Simulation summary

At the transition-state theory on optB88-vdW//r2SCAN+rVV10 (no better than guessing on published processes) level, the initial uptake of pentakis(dimethylamido)tantalum with no inhibitor on clean (0001) surface of ruthenium in comparison with amorphous SiO2 bearing 4.1 OH per square nanometer (p_precursor = 10 Pa) (remark: r2SCAN+rVV10 missed its lab check on sticking probabilities; first steps on ideal surfaces, not a film's selectivity; one patch of a glass that a learned potential made; the slab has a lower form; this approach missed its lab check on selectivity; uptake on Ru(0001) may be too high) shows a log10 of the relative uptake rate on Ru(0001) versus SiO2 at 150 °C of 0.0, a log10 of the relative uptake rate on Ru(0001) versus SiO2 at 250 °C of 0.0 and a log10 of the relative uptake rate on Ru(0001) versus SiO2 at 350 °C of 0.0.